Computed values

HSE06 on r²SCAN geometries predicts that an In atom (neighbours O at 2.06, 2.09, 2.13, 2.18 and 2.27 Å; nearest metal Ga at 2.95 Å; 5.28 Å from the defect) at an O vacancy holding one H (charge 0; as H on metal; the missing O was bonded to 2 In and 1 Zn; nearest metals In at 1.9 Å, In at 2.2 Å, Zn at 2.4 Å, Ga at 3.4 Å and Ga at 3.6 Å) in InGaZnO<sub>4</sub> in the amorphous phase (remark: a learned potential made the glass; it may ionize in a larger cell; this form is never the stable one in HSE06) has a s-projected atomic spin population (PAW sphere) of 0.003 electrons, a spin-up minus spin-down p occupancy of the atom's PAW sphere of 0.001 electrons and a local d spin magnetization in the PAW sphere of 0.000 electrons.